H_O (one H in an O vacancy) in amorphous In₂O₃, modelled in 150-atom cells, mean of the values at the individual sites by DFT-HSE06 (remark: a learned potential made the glass; not checked against measurements; leaves out levels buried in the valence band, so may be too shallow; some of its traps are shallow in r2SCAN, and may ionise in a larger cell) → filled Kohn-Sham defect level relative to the conduction band minimum (charge -1) -0.39 eV
interstitial hydrogen in amorphous tin zinc oxide (Sn:Zn = 2:1), mean of the values at the individual sites by HISS (remark: a learned potential made the glass; not checked against measurements; leaves out levels buried in the valence band, so may be too shallow; some of its traps are shallow in r2SCAN, and may ionise in a larger cell) → filled Kohn-Sham defect level relative to the conduction band minimum (charge -1, as a hydroxyl beside two trapped electrons) -1.49 eV
O vacancy holding one H in amorphous In-Ta oxide (In:Ta = 5:1), mean of the values at the individual sites by HSE06 (relaxed in HSE06) (remark: a learned potential made the glass; not checked against measurements; leaves out levels buried in the valence band, so may be too shallow) → filled Kohn-Sham defect level relative to the conduction band minimum (charge -1) -1.33 eV
oxygen vacancy in amorphous Ga–Sn–Zn–O (Ga:Sn:Zn = 1:2:4), O site with 1 Sn + 3 Zn neighbours, averaged over 3 sites by DFT-HSE06 (remark: a learned potential made the glass; probably too shallow; leaves out levels buried in the valence band; some of its traps are shallow in r2SCAN, and may ionise in a larger cell) → filled Kohn-Sham defect level relative to the conduction band minimum (charge 0) -1.14 eV